crystal  case  method  remark  energy relative to the polar o-phase (Pca2_1) film [meV per formula unit]
Ti-alloyed polar Pca2₁ HfO₂ with Ti on 6.25% of cation sites  in-plane lattice fixed to the polar phase's (111) plane at -2% biaxial strain, most stable orientation of this phase, one Hf₃₀Ti₂O₆₄ special quasirandom structure  r2SCAN+rVV10  not checked against measurements  -0.4
tetragonal polymorph of Hf₀.₅Zr₀.₅O₂ (P42/nmc) with cerium replacing 12.5% of the host cations  in-plane lattice fixed to the polar phase's (111) plane at -2% biaxial strain, most stable orientation of this phase, one Hf₁₄Zr₁₄Ce₄O₆₄ special quasirandom structure  DFT (PBEsol)  the same calculation in r2SCAN+rVV10 missed its lab check; the tetragonal cell is distorted, and is tetragonal only on average  5.3
antipolar orthorhombic (Pbca) Hf0.5Zr0.5O2 with Sr on 6.25% of the cation sites and compensating vacancies on 3.12% of the O sites  clamped to the polar phase's (111) plane at 0% biaxial strain, in its own lowest orientation, one quasi-random Hf15Zr15Sr2O62 cell  DFT (PBEsol)  not checked against measurements  -18.5
Gd-doped monoclinic Hf₀.₅Zr₀.₅O₂ (P21/c) with Gd on 12.5% of cation sites and charge-compensating vacancies on 3.12% of O sites  in-plane lattice fixed to the polar phase's (001) plane at 0% biaxial strain, most stable orientation of this phase, one Hf₁₄Zr₁₄Gd₄O₆₂ special quasirandom structure  r2SCAN+rVV10  not checked against measurements  -5.5